{"formula": "In₅Al₂N₃As₄", "sg": "R3m", "xc": "MS1", "remark": "doubtful: it includes the strain energy of another functional's geometry", "formation energy [eV per atom]": 0.0}
{"formula": "NaLiGeTeO₆", "sg": "R3", "xc": "evGW0@r²SCAN", "calculated band gap [eV]": 6.6}
{"formula": "Hf₄Zn₂Sn₅ intermetallic", "sg": "P2/m", "xc": "HISS", "calculated band gap [eV]": 0.0}
{"formula": "Ag₂Ta₂Se₅S", "sg": "Cm", "case": "uniaxial [010] strain of -1%", "xc": "r²SCAN", "longest distance from S to its first shell of neighbours [Å]": 2.698, "mean transverse strain [%]": 0.207}